Calculated properties

Q: What does DFT-r2SCAN give for GeN [No. 58] (remark: without LO-TO splitting)?
A: The highest Γ-point phonon frequency is 869 cm^-1.